{"formula": "Cu3NbTi2", "sg": "P-6m2", "xc": "r2SCAN", "ρλ along the c-axis [10⁻¹⁶ Ω m²]": 8.512}
{"formula": "Hf3C2", "sg": "R-3m", "xc": "r2SCAN", "ρλ along the c-axis [10⁻¹⁶ Ω m²]": 23.47}
{"formula": "RuLaCa2Sr", "sg": "P4/mmm", "xc": "r2SCAN", "ρλ along the c-axis [10⁻¹⁶ Ω m²]": 23.94}
{"formula": "GaInTe2", "sg": "P4/mmm", "case": "at 3 gigapascals", "xc": "PBEsol", "ρλ along the c-axis [10⁻¹⁶ Ω m²]": 12.06}
{"formula": "In3HfY2", "sg": "P4/mmm", "case": "in the Sc2HfIn3 lattice", "xc": "r2SCAN", "ρλ along the c-axis [10⁻¹⁶ Ω m²]": 25.46}
{"formula": "Mg2Si", "sg": "P4/nmm", "xc": "PBEsol", "ρλ along the c-axis [10⁻¹⁶ Ω m²]": 33.89}
{"formula": "InNiAs", "sg": "P4/nmm", "xc": "r2SCAN", "ρλ along the c-axis [10⁻¹⁶ Ω m²]": 14.14}
{"formula": "NiRu3Si2", "sg": "P-4m2", "xc": "r2SCAN", "ρλ along the c-axis [10⁻¹⁶ Ω m²]": 7.063}
{"formula": "Hf4NiAl", "sg": "I422", "xc": "r2SCAN", "ρλ along the c-axis [10⁻¹⁶ Ω m²]": 13.27}
{"formula": "NbTi2Si3", "sg": "P-6m2", "xc": "PBEsol", "ρλ along the c-axis [10⁻¹⁶ Ω m²]": 41.25}
{"formula": "SnPd2AgAu2", "sg": "P-4m2", "xc": "PBEsol", "ρλ along the c-axis [10⁻¹⁶ Ω m²]": 15.83}
{"formula": "Ba4LiZn", "sg": "P4/mmm", "xc": "r2SCAN", "ρλ along the c-axis [10⁻¹⁶ Ω m²]": 44.27}
{"formula": "Mo2ZrB2", "sg": "I4/mmm", "xc": "PBEsol", "ρλ along the c-axis [10⁻¹⁶ Ω m²]": 12.11}
{"formula": "Cu5Ag", "sg": "P4/mmm", "xc": "r2SCAN", "ρλ along the c-axis [10⁻¹⁶ Ω m²]": 7.839}
{"formula": "GaMoB4", "sg": "P6/mmm", "xc": "r2SCAN", "ρλ along the c-axis [10⁻¹⁶ Ω m²]": 8.952}
{"formula": "Al3Sr2Ge", "sg": "R-3m", "case": "in the Sr2Al3Sn lattice", "xc": "PBEsol", "ρλ along the c-axis [10⁻¹⁶ Ω m²]": 14.78}
{"formula": "Zr2LaN3", "sg": "I4/mmm", "xc": "r2SCAN", "ρλ along the c-axis [10⁻¹⁶ Ω m²]": 14.00}
{"formula": "Pd2SrSiAs", "sg": "I4mm", "xc": "r2SCAN", "ρλ along the c-axis [10⁻¹⁶ Ω m²]": 10.46}